r2SCAN+rVV10 predicts that a surface Hf atom (bonded to 4 O and 3 H, and to B of the adsorbate; 0.8 Å below the adsorbate-free surface's top heavy atom) beside reacted B2H6 (split into BH2 (on Hf and O) and BH4 (on Hf)) on bare m-HfO2(001) surface (adsorbed at an areal density of 0.95/nm²) (remark: the surface is metastable, as it has a lower form; other products may be lower) has a Hf-O bond length (min) of 1.92 Å, a distance from Hf to its farthest bonded O neighbor of 2.18 Å, a Hf-H bond length (min) of 2.15 Å, a distance from Hf to its farthest bonded H neighbor of 2.16 Å and a Hf(surface)-B(adsorbate) bond distance of 2.32 Å.